Computed values

| Crystal | System | Functional | Remark | Result |
|---|---|---|---|---|
| SiO$_{2}$ glass of ordinary density modelled by the bond-switching method | reaction Si-O + HF → Si-F + H-O of one molecule with one Si-O bond, at the bond with the lowest TS energy found | PBE0-D3(BJ) on r2SCAN+rVV10 geometries | barely checked against measurements; the glass is a bond-switching model; probably about 0.2 eV too low, to judge by coupled cluster on molecules; the attacked bond doesn't fully break | E$_{a}$ (from the molecule's lowest state next to the bond) 0.65 eV |
| otherwise H-covered Si(110) | reaction I* + H* → HI(g) (recombinative desorption) at two bonded surface atoms (Si-I and Si-H), 1.25 nm² cell | r2SCAN+rVV10 | this method missed its lab check on barriers | forward reaction barrier, E$_{a}$,fwd 2.98 eV |